Calculated properties

When a supported Al_5 cluster on NH2- and NH-covered β-Si3N4(10-10) (4.5 and 4.5 per nm², respectively) (lowest-energy structure found, unreacted with the surface) is calculated with r2SCAN+rVV10 (remark: this method missed its lab check; may include a change of the surface itself), the binding energy per atom against isolated adatoms (positive if bound) is 1.14 eV and the energy to detach one atom as an isolated adatom is 1.17 eV. When a 2-atom Mn cluster on Ru(0001), with a full layer of H in fcc hollows (lowest form found, unreacted with the surface) is calculated with r2SCAN+rVV10 (remark: this method missed its lab check; rests on an intact structure that is metastable against reacting with the surface), the binding energy per atom against isolated adatoms (positive if bound) is 0.12 eV, the energy to detach one atom as an isolated adatom is 0.24 eV and the binding energy per atom against free atoms (positive if bound) is 2.74 eV. When Re_2 on single-layer MoTe2 (lowest-energy structure found, unreacted with the surface) is calculated with r2SCAN+rVV10 (remark: this method missed its lab check; an atom lies within the surface; includes the cost of raising sunken adatoms to the surface; rests on an intact structure that is metastable against reacting with the surface), the binding energy per atom against isolated adatoms (positive if bound) is -1.94 eV and the energy to detach one atom as an isolated adatom is -3.88 eV. When Mg_4 on F-terminated TiN(111), F filling every site of the next N layer (lowest-energy structure found, unreacted with the surface) is calculated with r2SCAN+rVV10 (remark: this method missed its lab check; an idealized termination), the binding energy per atom against isolated adatoms (positive if bound) is 0.54 eV, the energy to detach one atom as an isolated adatom is 0.67 eV, the energy per atom relative to the bulk metal is 1.15 eV, the binding energy per atom against free atoms (positive if bound) is 0.67 eV and the energy to split into adsorbed clusters of 2 and 2 atoms is 0.90 eV. When a 1T-HfS2-monolayer-supported Fe4 cluster (lowest-energy structure found, unreacted with the surface) is calculated with r2SCAN+rVV10 (remark: this method missed its lab check), the binding energy per atom against isolated adatoms (positive if bound) is -0.38 eV, the energy to detach one atom as an isolated adatom is -0.36 eV, the energy per atom relative to the bulk metal is 1.65 eV and the binding energy per atom against free atoms (positive if bound) is 3.23 eV. When a 3-atom W cluster on bare hexagonal La2O3(0001) (lowest form found, unreacted with the surface) is calculated with DFT-PBEsol (remark: the same calculation in r2SCAN+rVV10 missed its lab check), the binding energy per atom against isolated adatoms (positive if bound) is 2.21 eV, the energy to detach one atom as an isolated adatom is 3.63 eV, the energy per atom relative to the bulk metal is 3.74 eV and the binding energy per atom against free atoms (positive if bound) is 5.40 eV. When a 3-atom Bi cluster on bare β-Mo2N(001) (lowest-energy structure found, unreacted with the surface) is calculated with DFT-PBEsol (remark: the same calculation in r2SCAN+rVV10 missed its lab check), the binding energy per atom against isolated adatoms (positive if bound) is -0.45 eV, the energy to detach one atom as an isolated adatom is 0.01 eV and the binding energy per atom against free atoms (positive if bound) is 4.02 eV. When Re2 cluster on Ag(111) (lowest-energy structure found, unreacted with the surface) is calculated with r2SCAN+rVV10 (remark: this method missed its lab check), the binding energy per atom against isolated adatoms (positive if bound) is 1.34 eV, the energy to detach one atom as an isolated adatom is 2.67 eV, the energy per atom relative to the bulk metal is 4.41 eV and the binding energy per atom against free atoms (positive if bound) is 3.55 eV. We ran rev-vdW-DF2 on a 4-atom Bi cluster on bare Ge(100), with buckled dimers (p(2×2)) (lowest form found, unreacted with the surface) (remark: the same calculation in r2SCAN+rVV10 missed its lab check; may include a change of the surface itself) and found that its binding energy per atom against isolated adatoms (positive if bound) is 0.58 eV and its energy to detach one atom as an isolated adatom is 0.97 eV. We ran DFT-PBEsol on Ti ad-cluster of 3 atoms on Si(111) with full H termination, one H to each top Si atom (most stable structure found, including reactions with the surface) (remark: the same calculation in r2SCAN+rVV10 missed its lab check; it reacts with the surface, and a lower structure may well be missing) and found that its binding energy per atom against isolated adatoms (positive if bound) is 0.92 eV. When Pd_2 on α-cristobalite SiO2(101) with 4.9 F/nm² (lowest-energy structure found, unreacted with the surface) is calculated with HSE06+D3(BJ)//r2SCAN+rVV10 (remark: the same calculation in r2SCAN+rVV10 missed its lab check; an atom lies within the surface), the binding energy per atom against isolated adatoms (positive if bound) is 0.35 eV and the energy to detach one atom as an isolated adatom is 0.70 eV. When Mg_3/m-HfO2(-111) with 2.3 terminal OH/nm² and 2.3 bridging OH/nm² (lowest-energy structure found, unreacted with the surface) is calculated with DFT-PBEsol (remark: the same calculation in r2SCAN+rVV10 missed its lab check), the binding energy per atom against isolated adatoms (positive if bound) is 0.30 eV, the energy per atom relative to the bulk metal is 0.76 eV and the binding energy per atom against free atoms (positive if bound) is 0.95 eV. We ran rev-vdW-DF2 on cluster of 4 Zn atoms on freestanding single-layer MoS2 with one S vacancy per 16 top-layer S sites (lowest-energy structure found, unreacted with the surface) (remark: the same calculation in r2SCAN+rVV10 missed its lab check; each separated part has a vacancy of its own; a cluster changed between flat and heaped in this method; the flat form isn't level) and found that its binding energy per atom against isolated adatoms (positive if bound) is 0.05 eV, its energy to detach one atom as an isolated adatom is -0.08 eV and its energy to split into adsorbed clusters of 2 and 2 atoms is -0.33 eV. When Pd5 cluster on Al(111) (lowest-energy structure found, unreacted with the surface) is calculated with RPBE (remark: the same calculation in r2SCAN+rVV10 missed its lab check; a larger cell may hold a lower, longer shape; rests on an intact structure that is metastable against reacting with the surface), the binding energy per atom against isolated adatoms (positive if bound) is 0.08 eV, the energy to detach one atom as an isolated adatom is 0.11 eV, the binding energy per atom against free atoms (positive if bound) is 3.79 eV and the energy to split into adsorbed clusters of 3 and 2 atoms is 0.14 eV. We ran DFT-PBEsol on an adsorbed antimony cluster of 6 atoms on clean GaAs(110) (lowest-energy structure found, unreacted with the surface) (remark: the same calculation in r2SCAN+rVV10 missed its lab check) and found that its binding energy per atom against isolated adatoms (positive if bound) is 0.89 eV, its energy to detach one atom as an isolated adatom is 1.42 eV, its binding energy per atom against free atoms (positive if bound) is 3.12 eV, its energy to split into adsorbed clusters of 4 and 2 atoms is 1.08 eV and its energy to split into adsorbed clusters of 3 and 3 atoms is 2.03 eV. When a Nb cluster with 3 atoms on θ-TaN(0001), the next N sites being fully occupied by NH (lowest-energy structure found, unreacted with the surface) is calculated with DFT-PBEsol (remark: the same calculation in r2SCAN+rVV10 missed its lab check; rests on an intact structure that is metastable against reacting with the surface; an idealized termination), the binding energy per atom against isolated adatoms (positive if bound) is -0.42 eV, the energy to detach one atom as an isolated adatom is -0.83 eV and the energy per atom relative to the bulk metal is 2.22 eV.